Calculated properties

| compound | symmetry | case | method | result |
|---|---|---|---|---|
| Li2TeF6(10-10) surface | P-31m | 13.1 Å thick | hybrid DFT (HSE06) | theoretical smallest direct gap 5.577 eV |
| Mg3Pd12Ga | P4/mmm | neutral Pd vacancy (site 4 of 5), 32-atom cell | DFT-PBEsol | density of states within about 0.4 eV of the Fermi level 0.789 states/eV per atom |